Computed values

the study of doping limits (r2SCAN, against HSE06's band edges) gives MgCdO2 (Pna21) a p-type Fermi-level pinning energy above the valence-band maximum of 0.49 eV and an n-type doping limit below the conduction band minimum of -1.66 eV.

r2SCAN+rVV10 predicts that the (100) surface of Rb4Ta5W10N20 (Amm2) has a work function φ of 2.09 eV.

r2SCAN predicts that Ti17GaO36 (#65) has a volume of 10.4 A^3/atom.

r2SCAN predicts that Mn3ZnB4 (Pmmm) has a maximum magnetic moment on an individual atom of 2.80 μB, a net magnetization of 0.00 T, an abs((N_↑ − N_↓)/(N_↑ + N_↓)) at E_F of 0.00 % and an energy advantage of parallel spin alignment over the best alternative arrangement of -98 meV per magnetic atom.

r2SCAN gives Ta8Ni33Te8 (P4mm) a volume of 14.7 A^3/atom.

r2SCAN+U predicts that CdCu15LaSr39O64 (#5) has a net magnetic moment μ of 0.00 μ_B/atom.

r2SCAN predicts that Ga2BAs3 (#36) has a volume of 19.3 A^3/atom.

r2SCAN+rVV10 predicts that BeSr2Sb2 (#62) has a ρ_calc of 4.67 g/cm³, an energy relative to the most stable decomposition products of 14 meV/atom and a cohesive energy (E_coh) of 3.58 eV/atom.